Computed values

We ran DFT-r2SCAN on the thorium hafnium titanium oxide ThHfTiO6 in Cm, no. 8 and found that its volume is 13.7 Å³ per atom.
When intermetallic HfTlPb in P4/nmm, no. 129 is calculated with DFT-r2SCAN, the volume is 25.7 Å³ per atom.
When HgICl in Pmc2_1, no. 26 is calculated with r2SCAN+rVV10, the volume is 32.9 Å³ per atom.
When intermetallic Li2TmZn4 in P6_3/mmc, no. 194 is calculated with DFT-r2SCAN, the volume is 16.7 Å³ per atom.
We ran r2SCAN+rVV10 on ordered Na0.5Li0.5F in R3m, no. 160 and found that its volume is 11.4 Å³ per atom.
We ran DFT-r2SCAN on CaAl2O(BO3)2 in R32, no. 155 and found that its volume is 13.1 Å³ per atom.
We ran r2SCAN+rVV10 on ordered Cs2Te0.5S2.5 in Pmn2_1, no. 31 and found that its volume is 34.4 Å³ per atom.
We ran DFT-r2SCAN on the lithium manganese selenide LiMnSe2 in P4/mmm, no. 123 and found that its volume is 18.4 Å³ per atom.
When ordered BiBr1.5Cl1.5 in P-3, no. 147 is calculated with r2SCAN+rVV10, the volume is 29.5 Å³ per atom.
When intermetallic TiAu4 in I4/m, no. 87 is calculated with DFT-r2SCAN, the volume is 16.9 Å³ per atom.
We ran r2SCAN+rVV10 on intermetallic K2Ba2Pt in R3m, no. 160 and found that its volume is 54.9 Å³ per atom.
We ran rev-vdW-DF2 on CaBiS2I in C2/m, no. 12 and found that its volume is 28.7 Å³ per atom.
We ran r2SCAN+D4 on RhTeCl in C2/m, no. 12 and found that its volume is 23.5 Å³ per atom.
We ran DFT-PBEsol on KPt2B2 in I4/mmm and found that its volume is 17.4 Å³ per atom.
We ran r2SCAN+rVV10 on Cs2PdI4 in P4/mmm and found that its volume is 49.0 Å³ per atom.
When the yttrium zirconium hydride Y3ZrH12 in Imm2, no. 44 is calculated with DFT-r2SCAN, the volume is 9.0 Å³ per atom.